Computed values

| compound | system | functional | remark | uncorrected N-exchange energy of the interface with respect to the stoichiometric interface, N<sub>2</sub> and O<sub>2</sub> at 0 K [eV per N replaced] |
|---|---|---|---|---|
| wurtzite Al<sub>0.67</sub>Sc<sub>0.33</sub>N(0001) film sandwiched between two Mo(110) electrodes under short-circuit boundary conditions | 8 cation planes thick, ordered alloy with zigzag chains of the rarer cation, bcc Mo strained to fit the film, abrupt single-domain model, with 1 N removed and 1 O added for each outermost cation at its top interface, polarized toward the top interface | PBEsol with a finer k-mesh on r2SCAN+rVV10 geometries | not checked against measurements; includes any change in the interface's reconstruction | -2.69 |
| zero-bias junction of w-Al<sub>0.67</sub>Sc<sub>0.33</sub>N(0001) with Ti-terminated TiN(111) on both sides | 8 cation planes thick, ordered alloy with zigzag chains of the rarer cation, rock-salt TiN strained to fit the film, abrupt single-domain model, with 1/3 N removed and 1/3 O added for each outermost cation at its top interface, polarized away from the top interface | r2SCAN+rVV10 | not checked against measurements; the electrode is strained by up to 5.6%; includes any change in the interface's reconstruction | -2.01 |
| wurtzite AlN(0001) film sandwiched between two Pt(111) electrodes under short-circuit boundary conditions | 8 cation planes thick, fcc Pt strained to fit the film, abrupt single-domain model, with 1 N removed and 1 O added for each outermost cation at its top interface, polarized toward the top interface | r2SCAN+rVV10 | not checked against measurements; an electrode reconstructed; an electrode reconstructed in the reference capacitor; includes any change in the interface's reconstruction | -2.47 |